Computed values

PBEsol gives a (010)-oriented film of indium bismuthide (InBi) (slab thickness of about 8 Å, indexed in the ordered cell, In atoms nearest the surface replaced with Tl) (remark: doubtful) a N(E) within ~0.2 eV of E$_{F}$ of 0.598 states/eV per atom.

PBEsol gives the (10-10) surface of Mg3Rh2NiIn3 (space group P-62m) (19.6 Å film) a N(E) within ~0.2 eV of E$_{F}$ of 0.457 states/eV per atom.

PBEsol gives the hexagonal MnFe(11$\bar{2}$0) surface (space group P$\bar{6}$m2, hexagonal) (7.3 Å thick film) (remark: doubtful) a N(E) within ~0.2 eV of E$_{F}$ of 1.148 states/eV per atom, a spin polarization near E$_{F}$ of 11.04 % and a maximum local spin moment of 2.937 μB.

PBEsol gives the (100) surface of CuFeSb (space group P4/nmm) (5.8 Å film) a N(E) within ~0.2 eV of E$_{F}$ of 0.737 states/eV per atom, a spin polarization near E$_{F}$ of -36.40 % and a maximum local spin moment of 2.420 μB.

r2SCAN+rVV10 gives the orthorhombic Mg$_{5}$VRh$_{6}$(010) surface (space group Cmmm, orthorhombic) (6.5 Å thick film) a N(E) within ~0.2 eV of E$_{F}$ of 0.556 states/eV per atom.

r2SCAN+rVV10 gives the (110) surface of Ti2Ni3Si4 (space group Cmce) (7.0 Å film) a N(E) within ~0.2 eV of E$_{F}$ of 0.500 states/eV per atom.

HSE06 gives a (001)-oriented film of VPt$_{3}$ (t$_{film}$ ≈ 9 Å, surface ∥ parent {0001}_hex, Pd replacing the outermost Pt) a N(E) within ~0.2 eV of E$_{F}$ of 0.428 states/eV per atom, a spin polarization near E$_{F}$ of 10.52 % and a maximum local spin moment of 2.020 μB.

SG4 gives the (110) surface of NiAlGe (space group F-43m) (5.9 Å film) a N(E) within ~0.2 eV of E$_{F}$ of 0.418 states/eV per atom.

HSEsol gives monoclinic SnAsTe$_{3}$ (space group P2$_{1}$/m, monoclinic) a N(E) within ~0.2 eV of E$_{F}$ of 0.371 states/eV per atom.

PBEsol gives a (10-10) film of MgIr2Sn2 (about 12 Å thick (on the ordered crystal's own axes), with Pt for the outermost Ir) a N(E) within ~0.2 eV of E$_{F}$ of 0.419 states/eV per atom.

r2SCAN+SOC predicts that tetragonal BaIr$_{2}$BAs (space group I4mm, tetragonal) has a N(E) within ~0.2 eV of E$_{F}$ of 0.282 states/eV per atom.

r2SCAN+rVV10 predicts that the tetragonal CaSc$_{4}$Zn$_{5}$(101) surface (space group P4/mmm, tetragonal) (9.9 Å thick film) has a N(E) within ~0.2 eV of E$_{F}$ of 0.916 states/eV per atom.